Computed values

[r2SCAN+rVV10] Zr0.515Sn0.485Se2 (P-3m1), randomly substituted solid solution: mixing energy = 46.2 meV/atom, interaction parameter = 0.554 eV per shared site, density = 5.53 g/cm³, volume above Vegard's law = 1.1 %
[r2SCAN with HSE06 band edges] rutile GeO2, Ga replacing Ge (GaGe), optimal growth conditions for forming the defect (remark: further charges may be stable): formation energy with Fermi level at valence band top (charge 0) = 1.91 eV, formation energy with Fermi level at valence band top (charge -1) = 2.57 eV
[DFT (r2SCAN)] Ca4Pt3Au (P4/mmm), (001) surface, ending in half a plane of PtAu over 2 Ca: outer atoms move out from slab middle (Pt) = -0.39 Å, outer atoms move out from slab middle (Au) = -0.09 Å
[r2SCAN with HSE06 band edges] SrY2O4 (Fd-3m), N on O's site: emission width at 300 K (electron capture at charge 0) = 0.61 eV
[DFT (r2SCAN)] spurrite (Ca5Si2O8(CO3)), (100) facet, terminated by half a layer of Ca, with O, O, C, 2 O, O, Ca, Si, Ca, 2 O, 2 O, Ca, Si, Ca, O, 2 O, C, O, O, 2 Ca and O beneath, from the bulk band edges: ionization energy = 4.23 eV
[r2SCAN+rVV10] (010) BaAu2SiSe4 surface (I222), terminated by 2 Se, with BaAu2Si beneath: outer atoms move out from slab middle (Se) = 0.08 Å
[r2SCAN with HSE06 band edges] BeZnSi2P4 (I-4), Be vacancy, in the growth that favours it most (remark: further charges may be stable): formation energy with Fermi level at valence band top (charge +2) = 1.71 eV, formation energy with Fermi level at valence band top (charge +1) = 2.43 eV, formation energy with Fermi level at valence band top (charge 0) = 2.87 eV, formation energy with Fermi level at valence band top (charge -1) = 3.19 eV, formation energy with Fermi level at valence band top (charge -2) = 3.87 eV
[DFT (r2SCAN)] CdZnSi2As4 (I-4), (001) surface, ending in half a plane of As over ZnSi and, on the other side, ending in half a plane of As over CdSi: mean surface energy = 0.93 J/m², empty surface states below conduction bottom = 0.45 eV, mean tensile surface stress averaged over directions = 1.2 N/m
[hybrid DFT (HSE06)] CuMoO4-III (P-1), (101) surface, ending in O over O, from the bulk band edges: electron affinity = 5.74 eV
[DFT (r2SCAN)] calcium nitride (CaN) (C2/m), (31-1) facet, Ca-terminated, with CaN2 beneath: tensile surface stress averaged over directions = 1.2 N/m
[r2SCAN+rVV10 with HSE06 band edges] In2AsP (P-4m2), O on P's site, in the growth that favours it most: formation energy with Fermi level at valence band top (charge +1) = 1.07 eV, formation energy with Fermi level at valence band top (charge 0) = 1.87 eV, formation energy with Fermi level at valence band top (charge -1) = 2.95 eV
[r2SCAN+rVV10] palladium titanium selenide (PdTiSe4) (P2/m): calculated band gap = 0.00 eV